{"formula": "Te-doped GaSb (F-43m, 6.25% of Sb sites substituted, 1.1×10²¹ cm⁻³)", "case": "periodic impurity array (q = 0), undoped r2SCAN+rVV10 latt. params., w/o SOC", "xc": "r2SCAN", "remark": "not checked against measurements; the sampled k-points may miss some valleys", "EF relative to the CB edge (undoped host, equal number of excess electrons, jellium countercharge) [eV]": 0.645}
{"formula": "Zn2SnO4 (P4122) with Si on 6.25% of the Zn sites (1.5×10²¹ cm⁻³)", "case": "periodic array of neutral dopants, site beside 4 O, at the undoped r2SCAN lattice, site symmetry 2, no spin-orbit coupling", "xc": "TASK on r2SCAN geometries", "remark": "not checked against measurements; another form is close in energy, and other methods may prefer it", "EF relative to the CB edge [eV]": 1.769}
{"formula": "substitutionally Ga-doped MgZnO2 (Pmc21), Ga_Zn on 3.12% of the Zn sites, 6.6×10²⁰ cm⁻³", "case": "ordered alloy, periodic dopants in charge state q = 0, undoped lattice parameters from r2SCAN, w/o SOC", "xc": "LAK on r2SCAN geometries", "remark": "not checked against measurements", "EF relative to the CB edge [eV]": 0.737}
{"formula": "Zn2SnO4 (P4122) with Ti/(Ti+Zn) = 3.12% (7.7×10²⁰ cm⁻³)", "case": "periodically repeated neutral dopants, site with 6 O neighbors, r2SCAN lattice constants of the pristine host, no SOC", "xc": "r2SCAN", "remark": "not checked against measurements", "EF relative to the CB edge (undoped host, equal number of excess electrons, jellium countercharge) [eV]": 0.969}
{"formula": "BAs (F-43m) with Ge on 1.56% of the B sites (5.7×10²⁰ cm⁻³)", "case": "periodic array of neutral dopants, at the undoped r2SCAN lattice, no spin-orbit coupling", "xc": "r2SCAN", "remark": "not checked against measurements", "EF relative to the CB edge [eV]": 0.168}
{"formula": "substitutionally In-doped w-CdSe (P6_3mc), In on 6.25% of the Cd sites, 1.1×10²¹ cm⁻³", "case": "periodic impurity array (q = 0), undoped r2SCAN+rVV10 latt. params., w/o SOC", "xc": "HSE06 on r2SCAN geometries", "remark": "not checked against measurements; the Fermi level is uncertain", "EF relative to the CB edge [eV]": 1.438}